optB86b-vdW+U run on Cl8Mn3Na2 in R-3m, #166, spins parallel finished: maximum local spin moment = 4.608 μ_B
DFT-LDA run on PbGeSeO6 in P312, +1.5% uniaxial strain along [0001], other dimensions held finished: calculated E_g (direct) = 1.993 eV
PET-OMat-S (machine-learned potential) run on CoRuAg14 in Cmmm finished: modulus of rigidity (Hill average) = 27.24 GPa, Young's modulus (Voigt–Reuss–Hill average) = 74.69 GPa, Poisson's ratio (Hill) = 0.371, longitudinal sound velocity v_l (polycrystalline) = 3.627 km/s, v_t (polycrystal) = 1.643 km/s, Debye characteristic temperature from elastic data = 213.8 K
PET-MAD-S 1.6 (machine-learned potential) run on PdSc2Zn in Fm-3m, #225 finished: incompressibility = 89 GPa
r2SCAN meta-GGA run on AsRh4Sb3Ti4 in P-43m, #215 finished: orientationally averaged effective hole mass (harmonic average) = 0.617 m_e
DFT-LDA run on Ir3Y2Zr in P4/mmm, #123 finished: DOS within ~0.2 eV of E_F = 0.514 states/eV per atom
MS2 run on SnZn4Se5 in I-4m2 finished: calculated E_g (direct) = 1.171 eV
DFT (PBEsol) run on CrAu2Ni in I-4m2, -3.6% uniaxial strain along [110], other dimensions held finished: calculated electronic band gap = 0.00 eV
DFT-LDA run on Te2Se in P63mc, +1.5% uniaxial strain along [0001] (remark: doubtful) finished: orientationally averaged effective hole mass (harmonic average) = 0.325 m_e
DFT (PBEsol) run on HfCo5 in Cmmm finished: DOS within ~0.2 eV of E_F = 0.883 states/eV per atom, spin polarisation in the vicinity of the Fermi level = -44.26 %, modulus of rigidity (Hill average) = 95.77 GPa, Young's modulus (Voigt–Reuss–Hill average) = 249.4 GPa, maximum local spin moment = 1.362 μ_B, Poisson's ratio (Hill) = 0.302
PET-MAD-S 1.6 (machine-learned potential) run on CdLi2S4Si in I-42m, #121 finished: c44 = 24.31 GPa, Poisson's ratio (Hill) = 0.307, longitudinal sound velocity v_l (polycrystalline) = 5.020 km/s, v_t (polycrystal) = 2.647 km/s, Debye characteristic temperature from elastic data = 322.1 K
r2SCAN meta-GGA run on FN5Y6 in C2/m, #12, -1% biaxial strain in the (001) plane finished: DOS within ~0.4 eV of E_F = 0.200 states/eV per atom, strain energy per atom = 3.202 meV/atom, avg. in-plane stress (+ = tension) = -3.333 GPa